## B2 TiRu [Pm-3m], -3% uniaxial strain along [111]
r2SCAN+SOC results
density of states N(E) averaged over approximately E_F ± 0.2 eV: 0.226 states/eV per atom
average electron speed at the Fermi level: 7.506 10⁵ m/s
energy difference ΔE with respect to the unstrained lattice: 10.65 meV atom⁻¹
uniaxial stress (+ tensile, − compressive): -8.011 GPa

## Pd₃In intermetallic [Pm3̄m, cubic]
GGA-PBEsol results
density of states N(E) averaged over approximately E_F ± 0.2 eV: 0.829 states/eV per atom
average electron speed at the Fermi level: 3.496 10⁵ m/s

## IrPt₃ intermetallic [Pmmm, orthorhombic]
GGA-PBEsol results
density of states N(E) averaged over approximately E_F ± 0.2 eV: 1.543 states/eV per atom
average electron speed at the Fermi level: 3.204 10⁵ m/s
G_VRH: 105.2 GPa
E_VRH: 283.9 GPa
polycrystalline Poisson's ratio ν (Hill average): 0.349
polycrystalline P-wave velocity: 4.556 km/s

## Mg₄RhPd intermetallic [P4/mmm, tetragonal]
r²SCAN results
density of states N(E) averaged over approximately E_F ± 0.2 eV: 0.332 states/eV per atom